cubic cobalt aluminide (space group Pm-3m), [111] tensile test at a constant confining pressure of 4 GPa, other stresses relaxed, stress and strain measured from the hydrostatically compressed state
functional: DFT (r2SCAN)
remark: run without spin, though a magnetic state lies lower at the highest stress
strain enthalpy (at 15% tensile strain): 201.9 meV/atom
strain enthalpy (at 17.5% tensile strain): 255.9 meV/atom
strain enthalpy (at 20% tensile strain): 311.5 meV/atom
strain enthalpy (at 22.5% tensile strain): 368.0 meV/atom
strain enthalpy (at 25% tensile strain): 424.6 meV/atom
strain enthalpy (at 27.5% tensile strain): 480.9 meV/atom

cubic ruthenium monosilicide (space group Pm-3m), shear plane (110), shear direction [001], isotropic tension held at 2 GPa, remaining stresses relaxed, with the hydrostatically expanded crystal as the stress and strain reference
functional: DFT (r2SCAN)
strain enthalpy (at 1.4% shear strain): 0.5 meV/atom
strain enthalpy (at 3.5% shear strain): 3.5 meV/atom
strain enthalpy (at 7% shear strain): 15.3 meV/atom
strain enthalpy (at 10.5% shear strain): 36.2 meV/atom